First-principles data

According to HSE06+D3(BJ), the (110) surface plane of marshite (copper monoiodide) (film 6.3 angstroms in thickness) has an electron affinity of 3.73 eV. Experiment gives CuI (F-43m) an electron affinity of 2.1 eV. According to DFT (PBEsol), the (11-20) surface plane of ordered CdSe0.5Te0.5 (space group R3m, no. 160) (film 4.5 angstroms in thickness) has an electron affinity of 3.62 eV. At the r2SCAN meta-GGA level, the (11-20) surface plane of MgHgZnTe3 (space group P3m1, no. 156) (film 11.2 angstroms in thickness) shows an electron affinity of 3.85 eV. At the DFT-LDA level, the (110) surface of SiO2 (space group C2221) (4.3 Å film) shows an electron affinity of 3.11 eV. When SiO2 (phase not stated) is measured, the electron affinity is 0.9 eV.